In the lab, GeTe (Fm-3m) shows a density of 6.19 g/cm³ (β, cubic). In the lab, GeTe (R3m) shows a cohesive energy of 589 kJ/mol (heats of formation).
Q: What does r2SCAN give for cubic GeTe?
A: The ρ_calc is 6.23 g cm⁻³ and the energy of cohesion is 3.07 eV/atom.

When Pd1 S1 (P42/m) is measured, the cohesive energy is 724 kJ/mol (heats of formation). When Pd1 S1 (tetragonal, P42/m) is measured, the density is 6.7 g/cm³ (298 K).
Q: What does r2SCAN give for Pd1 S1 (P42/mmc)?
A: The ρ_calc is 6.10 g cm⁻³, the signed distance to the hull of all other phases (positive above) is 8 meV per atom and the energy of cohesion is 3.99 eV/atom.

Task: estimate the r2SCAN+rVV10 result for Bi2 Hf1 Mg1 Ni2 (P-4m2).
Answer: ρ_calc 10.39 g cm⁻³, signed distance to the hull of all other phases (positive above) -7 meV per atom, energy of cohesion 4.26 eV/atom and density of states at the Fermi energy 0.02 per eV per atom

Task: estimate the rev-vdW-DF2 result for C1 Cl1 F5 (R3m).
Answer: ρ_calc 1.96 g cm⁻³ and signed distance to the hull of all other phases (positive above) 53 meV per atom

Task: estimate the r2SCAN result for Co3 Si1 Ti2 (R-3m).
Answer: ρ_calc 6.89 g cm⁻³, signed distance to the hull of all other phases (positive above) 108 meV per atom, energy of cohesion 5.19 eV/atom and density of states at the Fermi energy 0.70 per eV per atom

Q: What does r2SCAN+rVV10 give for Li4 Si3 Zn5 (P-6m2)?
A: The ρ_calc is 4.13 g cm⁻³, the signed distance to the hull of all other phases (positive above) is 96 meV per atom, the energy of cohesion is 2.56 eV/atom and the density of states at the Fermi energy is 0.21 per eV per atom.

Q: What does r2SCAN+rVV10 give for Cd1 N2 Sr2 (I4/mmm)?
A: The ρ_calc is 5.23 g cm⁻³, the signed distance to the hull of all other phases (positive above) is 37 meV per atom and the energy of cohesion is 3.55 eV/atom.

Q: What does r2SCAN give for Be1 O3 Ti1 (Amm2)?
A: The ρ_calc is 2.97 g cm⁻³, the signed distance to the hull of all other phases (positive above) is 103 meV per atom and the energy of cohesion is 6.48 eV/atom.

Q: What does r2SCAN+rVV10 give for Ca2PI (R-3m)?
A: The ρ_calc is 3.38 g cm⁻³, the signed distance to the hull of all other phases (positive above) is -67 meV per atom and the energy of cohesion is 4.00 eV/atom.

Task: estimate the r2SCAN result for Ag1 Ba1 S3 Y1 (C2/m).
Answer: ρ_calc 4.80 g cm⁻³, signed distance to the hull of all other phases (positive above) 12 meV per atom and energy of cohesion 4.87 eV/atom

Task: estimate the r2SCAN result for Mg3 Sb1 (P-3m1) (no spin).
Answer: ρ_calc 3.18 g cm⁻³ and density of states at the Fermi energy 0.296 per eV per atom

Q: What does r2SCAN give for ordered CaZr0.5Ti0.5O3 (R3)?
A: The ρ_calc is 4.26 g cm⁻³, the signed distance to the hull of all other phases (positive above) is 29 meV per atom and the energy of cohesion is 6.65 eV/atom.